- clean β-Si3N4(10-10) surface, Br atom (bonded to H, and to Si of the surface) of intact adsorbed HBr, at a coverage of 0.76/nm²: r2SCAN ΔSCF on r2SCAN+rVV10 geometries (remark: not checked against measurements; at best metastable, as a reacted form is lower; less sure, as electrons probably drifted into a level that the hole pulls down) Br 3d5/2 core-level shift (CLS) from the line of Br bound to H in gas-phase HBr 0.62 eV, Br 3d5/2 core-level shift minus its initial-state part, relative to Br bonded to H in gas-phase HBr -1.99 eV